Computed values

With HSE06 + one-dimensional multiphonon theory, we obtain for a Se substitutional on C (Se_C) in 4H-SiC (space group P63mc) (at a hexagonal (h) C lattice site, total spin moment 0 μB in the +2 charge state and 1 μB in the +1 charge state) (remark: from an extrapolated curve; near or past the s-wave limit, so it only shows fast capture; such values missed their lab check badly, and real capture can be far faster) a direct NMP electron capture cross section, 300 K, charge state +2 of 4.2e-13 cm², a direct NMP electron capture cross section, 150 K, charge state +2 of 7.5e-13 cm², a direct NMP electron capture cross section, 450 K, charge state +2 of 3.2e-13 cm², a direct multiphonon rate coefficient for electron capture at room temperature into the defect with initial charge q = +2 of 8.3e-06 cm³/s and an activation energy of the electron capture cross-section near 300 K, charge state +2 of -0.02 eV. With DD-r2SCAN + one-dimensional multiphonon theory with HSE06 coupling, we obtain for a Mn substitutional on La (Mn_La) in A-La2O3 (spin state with total moment 3 μB for defect charge +1 and 4 μB for defect charge 0, metastable form of the defect at charge 0) (remark: one charge is never the lowest (negative U); from an extrapolated curve; other routes probably dominate; such values missed their lab check badly, and real capture can be far faster) a direct NMP electron capture cross section, 300 K, charge state +1 of 3.4e-24 cm². Calculations on a Se substitutional on O (Se_O) in m-HfO2 (O site, CN = 3 (Hf), d_avg = 2.08 Å, M = 0 μB (q = 0), 1 μB (q = -1)) with r2SCAN + one-dimensional multiphonon theory with HSE06 coupling (remark: one charge would lose its carrier to a band; from an extrapolated curve; near or past the s-wave limit, so it only shows fast capture; such values missed their lab check badly, and real capture can be far faster) yield a direct NMP electron capture cross section, 300 K, charge state 0 of 3.4e-17 cm². Calculations on As on O's site in beta-Ga2O3 (space group C2/m) (on the O site with 3 Ga neighbours at a mean 1.91 Å, net spin 0 μB at charge +1 and 1 μB at charge 0, in a metastable form at charge +1) with HSE06 + one-dimensional multiphonon theory (remark: a lower electronic state was found; one charge is never the lowest (negative U); one vibration describes it poorly; other routes probably dominate; such values missed their lab check badly, and real capture can be far faster) yield a direct NMP electron capture cross section, 300 K, charge state +1 of 1.6e-18 cm², a direct NMP electron capture cross section, 150 K, charge state +1 of 4.9e-19 cm², a direct NMP electron capture cross section, 450 K, charge state +1 of 3e-18 cm², a direct multiphonon rate coefficient for electron capture at room temperature into the defect with initial charge q = +1 of 3.5e-11 cm³/s and an activation energy of the electron capture cross-section near 300 K, charge state +1 of 0.05 eV. Calculations on interstitial Co in α-Al2O3 (space group R-3c) (net spin 2 μB at charge +1 and 1 μB at charge 0) with DD-r2SCAN + one-dimensional multiphonon theory with HSE06 coupling (remark: one charge is never the lowest (negative U); from an extrapolated curve; other routes probably dominate; such values missed their lab check badly, and real capture can be far faster) yield a direct NMP electron capture cross section, 300 K, charge state +1 of 1.7e-22 cm². Calculations on Ga on Si's site next to interstitial H in alpha-quartz SiO2 (space group P3221) (net spin 1 μB at charge -1 and 0 μB at charge -2, in a metastable form at charge -1) with DD-r2SCAN + one-dimensional multiphonon theory with HSE06 coupling (remark: one charge is never the lowest (negative U); the pair isn't bound at some charges; one vibration describes it poorly; the repulsion is overstated; depends on where the coupling is taken; such values missed their lab check badly, and real capture can be far faster) yield a direct NMP electron capture cross section, 300 K, charge state -1 of 5.3e-18 cm². With DD-r2SCAN + one-dimensional multiphonon theory with HSE06 coupling, we obtain for a vacancy of Si in diamond cubic Si (space group Fd-3m) (net spin 1 μB at charge -1 and 0 μB at charge -2) (remark: the spin is unsure; a lower electronic state was found; one vibration describes it poorly; such values missed their lab check badly, and real capture can be far faster) a direct NMP electron capture cross section, 300 K, charge state -1 of 6.8e-18 cm². With r2SCAN + one-dimensional multiphonon theory with HSE06 coupling, we obtain for interstitial Si in beta-Si3N4 (space group P63/m) (net spin 1 μB at charge +1 and 0 μB at charge 0) (remark: the spin is unsure; other routes probably dominate; depends on where the coupling is taken; such values missed their lab check badly, and real capture can be far faster) a direct NMP electron capture cross section, 300 K, charge state +1 of 5.6e-18 cm². Calculations on Cu on Hf's site in HfZrO4 (space group Pc) (net spin 2 μB at charge -1 and 1 μB at charge -2) with r2SCAN + one-dimensional multiphonon theory with HSE06 coupling (remark: the host also self-traps holes; from an extrapolated curve; near or past the s-wave limit, so it only shows fast capture; such values missed their lab check badly, and real capture can be far faster) yield a direct multiphonon hole capture cross-section at room temperature, charge state -2 of 4.5e-14 cm². Calculations on a S substitutional on O (S_O) in rock salt MgO (overall spin moment 0 μB when the defect charge is +2, 1 μB when it is +1) with HISS + one-dimensional multiphonon theory with HSE06 coupling (remark: a lower electronic state was found; one vibration describes it poorly; other routes probably dominate; such values missed their lab check badly, and real capture can be far faster) yield a direct NMP electron capture cross section, 300 K, charge state +2 of 1.8e-22 cm². With HISS + one-dimensional multiphonon theory with HSE06 coupling, we obtain for a Re substitutional on Ga (Re_Ga) in zinc blende GaAs (overall spin moment 1 μB when the defect charge is +1, 0 μB when it is 0) (remark: from an extrapolated curve; other routes probably dominate; such values missed their lab check badly, and real capture can be far faster) a direct multiphonon hole capture cross-section at room temperature, charge state 0 of 1.9e-20 cm². With DD-r2SCAN + one-dimensional multiphonon theory with HSE06 coupling, we obtain for interstitial Ir (Ir_i) in wurtzite GaN (spin state with total moment 0 μB for defect charge +3 and 1 μB for defect charge +2, metastable form of the defect at charge +2) (remark: one charge is never the lowest (negative U); the carrier changes its orbital on the way; the repulsion is overstated; such values missed their lab check badly, and real capture can be far faster) a direct multiphonon hole capture cross-section at room temperature, charge state +2 of 7.6e-22 cm².